(0001) surface of β-Si₃N₄ with 6.0 OH and 6.0 NH groups per square nanometre, reaction Mo(cht)(CO)3 → Mo(cht)(CO)2* + CO (Mo(cht)(CO)3 = tricarbonyl(cycloheptatriene)molybdenum), at a gas pressure of 10 Pa, in a 1.50 nm² simulation cell
functional: transition-state theory on r²SCAN+rVV10
remark: this method missed its lab check on sticking probabilities; a higher saddle may lie on the way; the slab has a lower form
log10 of the net turnover frequency in s⁻¹ at 150 °C, neglecting competing reactions: -10.1
log10 of the net turnover frequency in s⁻¹ at 250 °C, neglecting competing reactions: -8.5
log10 of the net turnover frequency in s⁻¹ at 350 °C, neglecting competing reactions: -7.4
log10 of the net turnover frequency in s⁻¹ at 450 °C, neglecting competing reactions: -6.5

OH-terminated amorphous SiO₂ (4.1 OH nm⁻²), reaction O-[C2H6ClSi]* + Ru(EtCp)2 → O-Ru(EtCp)* + [C2H6ClSi]EtCp (Ru(EtCp)2 = bis(ethylcyclopentadienyl)ruthenium) at a full inhibitor layer of dichlorodimethylsilane (bound by SiMe2Cl2 + H* → SiC2H6Cl* + HCl; 2.8 per nm²), less one molecule per cell,, at a gas pressure of 10 Pa, in a 1.45 nm² simulation cell
functional: transition-state theory on ωB97M-V//r²SCAN+rVV10
remark: not checked against measurements; from a constrained structure, not a true saddle; one patch of a glass that a learned potential made; the slab has a lower form; with estimated vibrations
log10 of the net turnover frequency in s⁻¹ at 150 °C, neglecting competing reactions: -35.3
log10 of the net turnover frequency in s⁻¹ at 250 °C, neglecting competing reactions: -28.0
log10 of the net turnover frequency in s⁻¹ at 350 °C, neglecting competing reactions: -23.0